- Fe4 Rh1 in #87: r²SCAN average Bader volume per Fe atom 11.4 Å3, average Bader volume per Rh atom 16.3 Å3
- Ni9 Pt1 Ti2 in #123: r²SCAN Fermi-level density of states 0.84 per eV per atom
- Ca2 N1 Sr1 in #166: r2SCAN+rVV10 number of electrons in occupied 2p states per N atom 4.9, barycentre of the filled part of the N 2p band referenced to the Fermi energy -2.02 eV
- Ag2 Cs1 F6 Tl1 in #146: r2SCAN shifted to the HSE06 gap refractive index at 589 nm (E ⊥ c) 1.69, refractive index at 589 nm for light polarized along c 1.67
- Al3 In1 Y3 in #12: r²SCAN magnetic moment per atom 0.2 μ_B/atom
- Y5ZrN6 in C2/m: r²SCAN unscreened free-carrier plasma energy ħω_p 3.89 eV, minimum unscreened ħω_p over polarizations 3.72 eV, lowest volume plasmon energy E_p 1.50 eV, extent of the optically clear region above the plasmon energy 0.83 eV, absorptance averaged over the solar spectrum in the opaque limit 60 %, T_lum (film thickness 10 nm) 84 %
- Ca4 N2 Sn3 Sr3 in #65: r²SCAN absorptive part of the interband relative permittivity at 3 eV 11, absorptive part of the interband relative permittivity at 5 eV 5.6
- Au8 Mg1 Pd2 in #71: r²SCAN C_abs/V of a small sphere in water (400–700 nm) 22 μm²/μm³, C_abs/V of a small sphere in water (700–1350 nm) 5.3 μm²/μm³
- Cr5 Se2 Te6 in #12: r²SCAN Se magnetic moment -0.15 μB
- Bi1 Ir1 Sc1 in #216: r²SCAN absorptive part of the interband relative permittivity at 0.5 eV 7.4, absorptive part of the interband relative permittivity at 0.75 eV 25, absorptive part of the interband relative permittivity at 1 eV 9.4, absorptive part of the interband relative permittivity at 1.25 eV 4.0, absorptive part of the interband relative permittivity at 1.5 eV 2.5, absorptive part of the interband relative permittivity at 2 eV 6.2
- Ag3 As1 F12 in #2: r²SCAN average Bader volume per Ag atom 14.9 Å3, average Bader volume per As atom 5.0 Å3, average Bader volume per F atom 14.6 Å3
- Ag1 Cl12 Pb5 in #12: r2SCAN+rVV10 energy above hull (E_hull) 90 meV atom⁻¹, cohesive energy (E_coh) 3.14 eV per atom, crystallographic density D_x 4.93 g/cc, formation energy per atom including spin-orbit coupling -1.139 eV per atom
- Ni1 Pd2 in #139: r²SCAN modulus of the palladium nuclear quadrupole coupling e²Qq/h 7.91 MHz, highest pure quadrupole resonance frequency of palladium 2.37 MHz
- Cu2 Ge4 La3 in #12: r²SCAN bulk modulus K 84 GPa
- Li1 Rb1 Se2 Tl1 in #12: r2SCAN+rVV10 principal EFG component V_zz at the Rb site -2.74 ×10²¹ V/m², asymmetry parameter η of the Rb EFG tensor 0.62, modulus of the rubidium nuclear quadrupole coupling e²Qq/h 8.83 MHz, highest pure quadrupole resonance frequency of rubidium 4.69 MHz, principal EFG component V_zz at the Li site 0.09 ×10²¹ V/m², asymmetry parameter η of the Li EFG tensor 0.58
- ZnIn2VO6 in P1: r2SCAN+U elastic stiffness constant C44 60.4 GPa, elastic stiffness constant C55 48.0 GPa, elastic stiffness constant C66 81.6 GPa, elastic stiffness constant C14 10.7 GPa, elastic stiffness constant C15 20.9 GPa, elastic stiffness constant C16 -1.2 GPa
- ScNiRhGa in F-43m: r²SCAN λ at the reflectance dip 570 nm, reflectance at the dip 40 %
- Fe1 Mo1 Ni6 in #123: r²SCAN nearest-neighbour bond length d(Fe–Ni) 2.50 angstrom, nearest-neighbour spacing d(Ni–Ni) 2.50 angstrom, nearest-neighbour bond length d(Mo–Ni) 2.51 angstrom
- Ba1 Bi2 Pd1 in #65: r2SCAN+rVV10 modulus of the palladium nuclear quadrupole coupling e²Qq/h 209 MHz, highest pure quadrupole resonance frequency of palladium 62.3 MHz, principal EFG component V_zz at the Bi site 51.3 ×10²¹ V/m², asymmetry parameter η of the Bi EFG tensor 0.78, modulus of the bismuth nuclear quadrupole coupling e²Qq/h 523 MHz, highest pure quadrupole resonance frequency of bismuth 82.7 MHz
- Cu2(NO3)4·5H2O in C2/c: HSE06 calculated direct band gap 4.33 eV
- Ga8 Pd4 Sr1 in #139: r²SCAN bulk modulus K 102 GPa
- La1 Pd5 Sn1 in #123: r²SCAN number of electrons in occupied 5s states per Sn atom 1.3, barycentre of the filled part of the Sn 5s band referenced to the Fermi energy -8.35 eV, number of electrons in occupied 5p states per Sn atom 2.6, barycentre of the filled part of the Sn 5p band referenced to the Fermi energy -3.65 eV
- Se3 Ti2 in #163: r²SCAN magnetic moment per atom 0.0 μ_B/atom
- Hg3 I2 S2 in #74: r2SCAN+rVV10 ΔE_f -0.3 eV per atom